First-principles data

crystal	space group	system	theory	remark	result
Mg5HgSe4Te2	P3m1, #156	-	HSE06	-	electron effective mass 0.17 m_e
Au2AgSn2	P3m1, #156	-	PBEsol	-	resistivity times mean free path, ρλ (along c) 16.43 10⁻¹⁶ Ω m²
ZnCdAl2Cl8	P1, #1	-	HSE06+D3(BJ)	-	lowest optical phonon at the zone centre (negative if imaginary) 35.72 cm⁻¹
VIr2Zn	P4/mmm	at 4 GPa	PBEsol	-	lowest optical phonon at the zone centre (negative if imaginary) 92.33 cm⁻¹
K3ZnF6	P-1	-3% biaxial strain in the (001) plane	r²SCAN	-	energy relative to the unstrained cell 2.823 meV/atom; mean in-plane stress, positive in tension -1.018 GPa
CuTlTe2	I-42d	-	LDA	-	volume 30.3 Å³/atom
HfSeS	P2/m, #10	-	r²SCAN+D3(BJ)	-	volume 23.9 Å³/atom
LaYGa2Si2	P-3m1, #164	on the lattice of LaYGa2Al2	WC	-	density of states within about 0.2 eV of the Fermi level 0.341 states/eV per atom
Lu4Ir2AgAuC2	I4/mmm	+2.25% shear strain between [100] and [001]	PBEsol	without LO-TO splitting	highest zone-center phonon 1006 cm-1
NbMoPt6Zn4	I4/mmm, #139	-	r²SCAN	-	formation energy -0.60 eV/atom
CsVTe2	C2/c, #15	-	r²SCAN	without LO-TO splitting	highest zone-center phonon 281 cm-1
TiNbMoSi5	P4/mmm, #123	-	PBEsol	-	volume 14.3 Å³/atom